At the DFT-r2SCAN level, Y2Mg3Pb3 (space group P63/mcm) shows a volume of 28.0 Å³/atom.
At the the study of doping limits (r2SCAN+rVV10, against HSE06's band edges) level, SnGe4Si3 (space group No. 38) shows a p-type doping limit above the valence-band top of -1.75 eV and a n-type doping limit below the conduction-band bottom of -0.40 eV.
According to r2SCAN+U, Sc2WO6 (space group No. 149) has a magnetic moment of 0.00 μB/atom.
At the r2SCAN+D4 level, a (20-25)-oriented Ge3P2Se3 surface (space group No. 160) shows a surface energy of 0.29 J/m2.
At the r2SCAN+U ΔSCF, scaled to measurement level, Ba2Sr2Ca2H7Cl4F (space group No. 25) shows an estimated energy of Ce³⁺'s lowest 4f-5d absorption of 2.00 eV.
According to DFT-r2SCAN, CsAlTiO4 (space group Pna21) has a theoretical band gap of 5.19 eV.
According to r2SCAN+rVV10, RbLi2Sc3O6 (space group No. 164) has a volume of 11.4 Å³/atom.
According to DFT-r2SCAN, Ca3SbN (space group Pm-3m) has a formation energy of -1.30 eV/atom.
At the DFT-HSE06 level, zircon-type lutetium orthovanadate shows a theoretical least direct gap of 4.59 eV, a density of 6.26 g/cm³ and an energy above competing phases of -192 meV/atom. In the lab, it shows a band gap of 3.8 eV (single crystal) and a density of 6.23 g/cm³ (zircon type).
According to r2SCAN+rVV10, NbGa3 (space group I4/mmm) has a shear modulus of 102 GPa and a Young's modulus of 246 GPa.
At the derived from HSE06, and from the study of a defect (r2SCAN, against HSE06's band edges, with one trapped carrier's self-interaction removed) level, a substitutional Li impurity at the Zn site in zinc orthostannate (Zn2SnO4) (space group No. 91) shows a distance of the dopant's acceptor level from the nearer band edge of 0.88 eV.
According to DFT-HSE06, hafnium titanate (HfTiO4) (space group No. 29) has a theoretical least direct gap of 4.64 eV and a theoretical band gap with spin-orbit coupling of 4.64 eV. Measurements on HfTiO4 (orthorhombic, Pbcn) find an optical gap of 3.42 eV (film, annealed, indirect allowed transition, XPS Hf:Ti 0.38:0.62, optical absorption).